DFT results

Mg2PbSe2Te (space group Cmc21), on the lattice of Mg2CdSe2Te
functional: DFT (r2SCAN)
electron band mass: 0.59 mₑ

Cs2LiCrH6 (space group P-3m1)
functional: mTASK
electron band mass: 1.59 mₑ

LaH2I (space group R-3m)
functional: r²SCAN+D3(BJ)
electron band mass: 1.86 mₑ

MgSc2SiO6 (space group R-3)
functional: OFR2
electron band mass: 1.81 mₑ

wolframite nickel(II) tungstate
functional: DFT (r2SCAN)
electron band mass: 1.02 mₑ

CH3Br (space group Cmc21)
functional: HSEsol
electron band mass: 0.73 mₑ

MgZn5O6 (space group C222), -0.8% biaxial strain in the (010) plane
functional: DFT-PBEsol
remark: doubtful: the pseudopotential, basis or grid may have caused an error
electron band mass: 0.18 mₑ

Ag2InAsS4 (space group Aem2)
functional: DFT (r2SCAN)
remark: doubtful
electron band mass: 0.72 mₑ

digallium triselenide (Ga2Se3) (space group P61), +1% biaxial strain in the (10-10) plane, other dimensions held
functional: DFT-PBEsol
electron band mass: 0.13 mₑ

half-Heusler TiPtGe
functional: hybrid DFT (HSE06)
remark: doubtful: the result may have an error that comes from the set-up or the analysis
electron band mass: 0.82 mₑ

Ga6Al2Se5S3 (space group P3m1)
functional: SOGGA
electron band mass: 0.64 mₑ

Na2MgH4 (space group I4/mmm)
functional: PBEsol+SOC
remark: doubtful
electron band mass: 0.57 mₑ